Compound  Symmetry  Method  Remark  Result  experimental value
NiSiAsP$_2$  Cm  DFT-r2SCAN  -  elastic constant C$_{46}$ 8.8 GPa  -
Si$_2$O$_5$H$_2$  C2  DFT-HSE06  -  theoretical energy gap 7.58 eV  -
HgZrAs$_2$O$_8$  C2/m  DFT-r2SCAN  -  volume per atom 15.8 Å^3/atom  -
fresnoite-type VBa$_2$Si$_2$O$_8$  -  r2SCAN+U  -  largest sphere-integrated spin magnetic moment 0.72 μB; mean spin-splitting energy over the uppermost 1 eV of the occupied bands 0.000 eV; splitting between spin-up and spin-down bands averaged over the bottom 1 eV of empty states 0.001 eV  -
Pd$_2$Ni$_2$Ti$_2$HfAs$_4$  Pm  DFT-r2SCAN  -  modulus of rigidity (G) 64.4 GPa; elastic modulus (E) 168 GPa; Poisson ratio 0.31; D$_{calc}$ 8.52 g/cm3; inverse volume compressibility 143 GPa; universal anisotropy index (5G_V/G$_R$ + K$_V$/K$_R$ − 6) 0.12  -
spinel In$_2$CdSe$_4$  -  r2SCAN+rVV10  -  modulus of rigidity (G) 18.7 GPa; elastic modulus (E) 51.0 GPa; Poisson ratio 0.37; D$_{calc}$ 5.92 g/cm3; inverse volume compressibility 63.4 GPa; universal anisotropy index (5G_V/G$_R$ + K$_V$/K$_R$ − 6) 2.6  In2CdSe4 (P-42m): density 5.54 g/cm³ (direct experimental density, not x-ray)
PdNi$_3$Co  P2$_1$/m  DFT-r2SCAN  -  Co 3d projected DOS at the Fermi level (states/eV per Co atom) 1.07; Ni 3d projected DOS at the Fermi level (states/eV per Ni atom) 1.27; Pd 4d projected DOS at the Fermi level (states/eV per Pd atom) 0.58  -
SnInPt$_4$La$_2$  P$\bar{3}$m1  DFT-r2SCAN  -  CIELAB lightness 71; a* value 10; CIELAB yellow-blue coordinate b* 1; colour coordinate C* (CIELAB) 10  -
InTi$_2$N  R3m  DFT-r2SCAN  metallic, and in good metals electrons carry most of the heat  electronic contribution to the thermal conductivity at room temperature (Wiedemann–Franz law) 21 W m⁻¹ K⁻¹; bulk/shear modulus ratio 1.54; longitudinal wave speed c$_L$ 6.57 km s⁻¹; transverse elastic wave velocity v$_t$ 3.88 km s⁻¹; average sound speed v$_{avg}$ 4.30 km s⁻¹; Debye temp. 527 K; minimum lattice contribution to the thermal conductivity 1.4 W m⁻¹ K⁻¹  -
InTi$_6$Hf  Amm2  DFT-r2SCAN  -  zz component of the Hf electric-field-gradient tensor in its principal axis system -17.3 ×10²¹ V/m²; EFG asymmetry parameter η at the Hf site 0.45; Hf quadrupolar coupling constant C$_Q$ (absolute value) 1408 MHz; highest ν$_{NQR}$(Hf) 295 MHz; zz component of the In electric-field-gradient tensor in its principal axis system 0.71 ×10²¹ V/m²; EFG asymmetry parameter η at the In site 0.26  -
Cu$_4$As  I4/m  DFT-r2SCAN  -  volume-normalized absorption cross section of a small nanosphere in water (400–700 nm) 16 μm²/μm³; volume-normalized absorption cross section of a small nanosphere in water (700–1350 nm) 4.1 μm²/μm³  -
UCa$_2$K$_3$S$_6$  C2/m  r2SCAN+rVV10  -  J$_s$ 0.038 T  -
Ni$_{10}$ScY  Pmmm  DFT-r2SCAN  -  shortest Ni–Ni bond length 2.36 Å; nearest-neighbour Sc–Ni distance 2.69 Å; nearest-neighbour Y–Ni distance 2.79 Å  -
Bi$_2$Ag  C2/m  r2SCAN+rVV10  -  average Bader charge of Ag -0.08 e; average Bader charge of Bi 0.04 e  -
La6Sb5As  C2/m  r2SCAN+rVV10  -  occupied Sb 5p band centre relative to E$_F$ -1.61 eV; 4s-projected electron count per As site in the occupied bands 1.5; occupied As 4s band centre relative to E$_F$ -9.81 eV; 4p-projected electron count per As site in the occupied bands 3.9; occupied As 4p band centre relative to E$_F$ -1.80 eV  -
NiCs$_2$F$_5$  P4/mmm  r2SCAN+U  -  modulus of rigidity (G) 15.1 GPa; elastic modulus (E) 38.1 GPa; Poisson ratio 0.26; D$_{calc}$ 4.17 g/cm3; inverse volume compressibility 24.5 GPa; universal anisotropy index (5G_V/G$_R$ + K$_V$/K$_R$ − 6) 1.1  -
Al$_4$Co$_4$Y$_3$  I$\bar{4}$3m  DFT-r2SCAN  -  zz component of the Y electric-field-gradient tensor in its principal axis system -12.9 ×10²¹ V/m²; EFG asymmetry parameter η at the Y site 0.03; zz component of the Co electric-field-gradient tensor in its principal axis system -1.35 ×10²¹ V/m²; EFG asymmetry parameter η at the Co site 0.04; Co quadrupolar coupling constant C$_Q$ (absolute value) 13.8 MHz; highest ν$_{NQR}$(Co) 2.95 MHz  -
PtBi$_2$CaO$_6$  R3  DFT-r2SCAN  -  average Bader charge of Ca 1.57 e; average Bader charge of Bi 1.89 e; average Bader charge of Pt 1.60 e; average Bader charge of O -1.16 e  -
PdMn$_2$O$_6$  C2/m  r2SCAN+U+rVV10  -  conduction-band mass along the layers 1.6 m_e; DOS effective mass m$_d$* of the conduction band 4.0 m_e; effective density of states in the conduction band at room temperature 2e+20 cm⁻³; energy offset of the next same-spin conduction band 0.00 eV; hole mass 4.5 m_e; effective hole mass in the layer plane 4.0 m_e  -
CsPuH2Cl8  P-1  r2SCAN+rVV10  -  ΔE$_{hull}$ 23 meV/atom; cohesion energy 3.17 eV atom⁻¹; D$_{calc}$ 3.50 g/cm3; formation energy with SOC -1.560 eV atom⁻¹  -
Tm$_2$LaTl$_3$Se$_6$  C2/m  r2SCAN+rVV10  -  DOS effective mass m$_d$* of the conduction band 2.4 m_e; effective density of states in the conduction band at room temperature 9.6e+19 cm⁻³; energy distance from the lowest conduction band to the next 0.01 eV; hole mass 0.31 m_e; valence band DOS mass 0.33 m_e; N$_v$ at room temperature 4.8e+18 cm⁻³  -
Bi$_2$Sc$_4$N  I4/mmm  DFT-r2SCAN  -  heat of formation -1.10 eV atom⁻¹  -
MnNiAg$_2$O$_4$  P2/m  r2SCAN+U shifted to the HSE06 gap  -  theoretical offset of the absorption onset above the band gap 0.47 eV; E$_{onset}$ (direct absorption, α = 10/μm) 2.14 eV; α$_{dir}$(589 nm) 5.8 per μm; η$_{max}$ of an ideal 0.5 μm thick solar cell (direct transitions only) 19.5 %  -
TlNaGeCl$_4$  P2$_1$/m  r2SCAN+rVV10  -  volume per atom 28.2 Å^3/atom  -
ordered Cs$_2$AgSb$_{0.5}$P$_{0.5}$  Amm2  r2SCAN+rVV10  -  zz component of the P electric-field-gradient tensor in its principal axis system -2.56 ×10²¹ V/m²; EFG asymmetry parameter η at the P site 0.90  -
Pt$_2$Pd$_6$Nb  C2/m  DFT-r2SCAN  -  volume-normalized absorption cross section of a small nanosphere in water (400–700 nm) 10 μm²/μm³; volume-normalized absorption cross section of a small nanosphere in water (700–1350 nm) 3.1 μm²/μm³  -
Zn$_2$Rb$_5$FrO$_5$  Cm  DFT-r2SCAN  -  nearest-neighbour Zn–O distance 1.87 Å; nearest-neighbour Rb–O distance 2.69 Å; nearest-neighbour Fr–O distance 3.07 Å  -
Sc5Bi2As  Pnma  DFT-r2SCAN  -  average Bader charge of Sc 1.23 e; average Bader charge of Bi -1.94 e; average Bader charge of As -2.28 e  -
ZnMgBaO$_3$  Cmcm  DFT-r2SCAN  -  electron effective mass along the b axis 0.31 m_e; a-axis electron effective mass 0.37 m_e; m$_e$*[001] 0.38 m_e  -
V$_3$BaO$_8$  P$\bar{1}$  r2SCAN+U shifted to the HSE06 gap  -  static refractive index n(0) 2.15; electronic part of the relative permittivity (ε$_{el}$) 4.60; refractive index n (λ = 589 nm) 2.23; long-wavelength Δn 0.101; Δn(589 nm) 0.117; Abbe number V$_d$ 17  -
GaPt$_5$Si  P4/mmm  DFT-r2SCAN  -  theoretical energy gap 0.00 eV  -
Co$_3$Fe$_3$Ge$_2$  Pmmm  DFT-r2SCAN  -  R at λ = 450 nm 52 %; R at λ = 550 nm 56 %; R at λ = 633 nm 58 %; R at λ = 650 nm 58 %  -